{"formula": "Ra2Fe4AsP3", "sg": "Amm2", "xc": "DFT (LDA)", "density of states within about 0.2 eV of the Fermi level [states/eV per atom]": 0.509}
{"formula": "monoclinic calcium manganese iron nitride Ca4MnFeN4", "sg": "No. 8", "xc": "DFT (r2SCAN)", "remark": "not the ground state; doubtful", "shear modulus (Hill average) [GPa]": 47.30, "Young's modulus (Hill average) [GPa]": 120.1, "highest zone-centre vibration of the computed cell [cm⁻¹]": 684.5, "energy of mixing from Ca2FeN2 and Ca2MnN2 in the C2/m structure [meV/atom]": -24.58, "Poisson's ratio (Hill average)": 0.269, "longitudinal speed of sound in a polycrystal [km/s]": 6.541}
{"formula": "tetragonal potassium gallium oxide KGaO2", "sg": "No. 122", "xc": "DFT (LDA)", "formation energy [eV/atom]": -2.19}
{"formula": "tetragonal intermetallic MgAgZn", "sg": "No. 107", "xc": "SCAN+rVV10", "volume [Å³/atom]": 16.2}
{"formula": "trigonal ordered Sc0.5Ga0.5N", "sg": "No. 156", "case": "uniaxial strain ε = -1.5% along [1-100]", "xc": "DFT (r2SCAN)", "energy relative to the unstrained cell [meV/atom]": 1.729, "uniaxial stress, positive in tension [GPa]": -2.733}
{"formula": "hexagonal magnesium manganese oxide Mg2Mn3O8", "sg": "No. 186", "xc": "DFT-PBEsol", "remark": "doubtful: the cells may differ in a second way, such as a distortion that only some of them made, so their differences needn't come from the stated change", "formation energy [eV/atom]": -2.08}
{"formula": "cubic francium niobium nitride FrNbN2", "sg": "No. 227", "xc": "DFT-PBEsol", "volume [Å³/atom]": 21.9}
{"formula": "Ag2InGaO4", "sg": "R-3m", "case": "2 + 2 superlattice", "xc": "PET-OMAD-S+D3(BJ) (machine-learned potential)", "volume [Å³/atom]": 13.0}